Calculated properties

Compound; Space group; Case; Theory; Remark; Result
C4S6; P21/c; at 6 GPa; DSH; -; calculated lowest direct bandgap 1.986 eV
triclinic Zn5Te2SSe2; #1; P1 configuration, 39% heteroatomic pairs; PBEsol; -; calculated bandgap energy 1.1 eV
monoclinic CoPt2Ni8; #12; -; PBEsol+SOC; -; magnetic moment per atom 0.7 μ_B/atom
orthorhombic MnCoNi6; #25; uniaxially strained by -0.75% along [001]; SevenNet-l3i5 (machine-learned potential); -; volume per atom 11 A^3/atom
tetragonal HfPd2Cu; #123; -; TPSS; -; calculated bandgap energy 0.0 eV
CoNiPt2; P-6m2; -; HSE06; -; "mean density of states in a window of roughly ±0.2 eV centred on EF 0.553 states/eV per atom; spin polarisation in the vicinity of the Fermi level -44.80 %; maximum site-projected spin moment 2.396 μ_B"
triclinic C11H12FIN4O3; #1; -; r2SCAN+rVV10; -; calculated lowest direct bandgap 3.289 eV
monoclinic Cs2PbF2Br4; #12; -; SevenNet-0+D3(BJ) (machine-learned potential); doubtful: it relaxed to a cell whose proportions differ from the given one's by over 8%; volume per atom 33 A^3/atom
orthorhombic Cs2UO4 (cesium uranate); #65; uniaxially strained by +3% along [100]; HSE06; -; calculated bandgap energy 3.9 eV
Co5Cu3; R-3m; +0.75% biaxial strain in the (0001) plane; PBEsol; -; "a-axis lattice constant 4.981 Å; cell length c 12.12 Å; ρ_calc 9.282 g cm⁻³; mean nearest-neighbour distance 2.480 Å; min. Co–1NN distance 2.480 Å; maximum first-shell Co–neighbour separation r_max 2.490 Å"
tetragonal Y4Pt4GaSn; #128; -; r²SCAN; -; "mean density of states in a window of roughly ±0.4 eV centred on EF 0.518 states/eV per atom; energy relative to the ordered P4/m structure -4.089 meV/atom"
tetragonal Ru2Ir9Co; #123; at p = 1.5 GPa; r²SCAN; -; volume strain εV -0.427 %
tetragonal Ti4RuCo4Ni; #123; -; PET-OMat-S (machine-learned potential); -; volume per atom 13 A^3/atom
orthorhombic MnCoNi4; #47; -; MEAM (force field); -; volume per atom 11 A^3/atom
monoclinic Se2F; #12; -; GW (G0W0 from r2SCAN); -; calculated bandgap energy 0.8 eV
cubic TaTcIrAl; #215; -; r²SCAN; -; "ρ_calc 13.88 g cm⁻³; mean nearest-neighbour distance 2.660 Å; a-axis lattice constant 6.200 Å"